Calculated properties

[HSE06 hybrid DFT] H_O (one H on an O site) in amorphous Al-Sn-Zn oxide with Al:Sn:Zn = 1:2:4 (remark: a learned potential made the glass; not checked against measurements): standard deviation over sites of the reaction energy per H for filling the vacancy from H2 gas, charge state 0 empty and +1 filled, Fermi level at the CBM = 0.47 eV, standard deviation over sites of the reaction energy per H for filling the vacancy from H2 gas, charge state +2 empty and +1 filled, Fermi level at the CBM = 0.30 eV